* Mo(110)-(2×1) with 0.5 ML of O in threefold hollow sites, N atom (in C6H16NSi; bonded to 2 C and Si) of reacted SiH3(NiPr2) (split into C6H16NSi (on O) and H (on Mo)), adsorbed at a surface density of 0.89 × 10¹⁴ per cm²: r2SCAN on r2SCAN+rVV10 geometries (remark: other products may be lower; the hole is probably overscreened in this small cell) Bader atomic charge q(N) in the core-hole final state, hole charge counted -1.34 e, gain in QTAIM electron population of the adsorbate due to the core hole (exaggerates the charge transfer) 0.26